Computed values

HSE06 run on monoclinic LiSb3O8 [P21/c, monoclinic] finished: calculated widest gap near the Fermi level = 2.979 eV, calculated gap between filled and empty levels = 2.979 eV
HSE06 run on cubic cesium vanadium nitride (CsVN2) [Fd-3m, cubic], Zr-on-vanadium substitution (Zr_V), 1 in 8 (remark: doubtful: the moment doesn't fit the electron count, so bands are partly filled on this k-mesh) finished: calculated widest gap near the Fermi level = 1.223 eV, calculated gap between filled and empty levels = 0.000 eV, net spin moment of the cell = 0.750 μB, largest spin moment on one atom = 0.097 μB